{"compound": "Pb2Mn3O8", "space_group": "C2/m", "method": "HSE06 hybrid DFT", "calculated energy gap [eV]": 2.19}
{"compound": "ZrTi2O", "space_group": "Cmmm", "method": "r2SCAN meta-GGA", "ρ [g/cm3]": 5.69, "energy relative to the most stable decomposition products [meV atom⁻¹]": -29, "cohesive energy [eV/atom]": 6.03, "electronic density of states at the Fermi level N(EF) [per eV per atom]": 0.57}
{"compound": "Y5Te3", "space_group": "Pnma", "system": "(011) surface", "method": "r2SCAN meta-GGA", "work function [eV]": 3.23}
{"compound": "Ba3GeO5", "space_group": "I4/mcm", "method": "r²SCAN+rVV10", "net spin moment [μ_B/atom]": 0.00}
{"compound": "HoFeC2", "space_group": "Amm2", "method": "r2SCAN meta-GGA", "heat of formation [eV/atom]": -0.30}
{"compound": "SrPb15Zr16O48", "space_group": "Imm2", "method": "HSE06 hybrid DFT", "calculated energy gap [eV]": 4.00}
{"compound": "Ba3SbAs", "space_group": "P2_1/c", "method": "HSE06 hybrid DFT", "calculated energy gap [eV]": 1.17}
{"compound": "SrCa(O2)2", "space_group": "C2", "method": "r²SCAN+rVV10", "compression modulus [GPa]": 87}
{"compound": "Nb2B", "space_group": "I4/mcm", "system": "(111) surface", "method": "r2SCAN meta-GGA", "work function [eV]": 3.72}
{"compound": "Sm2Cd3Sn3", "space_group": "Pmmm", "method": "r²SCAN+rVV10", "shear elastic modulus [GPa]": 32, "Young's modulus [GPa]": 84}
{"compound": "Sc6Cu5Ge", "space_group": "Immm", "method": "r2SCAN meta-GGA", "net spin moment [μ_B/atom]": 0.00}
{"compound": "Sb4(BO4)(PO4)3", "space_group": "Cm", "system": "(110) surface", "method": "r²SCAN+rVV10", "remark": "perhaps lowered by a distortion", "surface energy per unit area [J/m^2]": 0.28}
{"compound": "PbMg7Hg8O16", "space_group": "C2/m", "method": "r²SCANh", "average volume per atom [A^3/atom]": 14.0}
{"compound": "Cu5Au6", "space_group": "I4/mmm", "method": "r2SCAN meta-GGA", "compression modulus [GPa]": 156}
{"compound": "Cr4Al", "space_group": "I4/m", "system": "(001) surface", "method": "r2SCAN meta-GGA", "work function [eV]": 3.86}
{"compound": "Pt3Sn2", "space_group": "Cmcm", "method": "r2SCAN meta-GGA", "remark": "with spin-orbit coupling", "energy relative to the most stable decomposition products [meV atom⁻¹]": 33}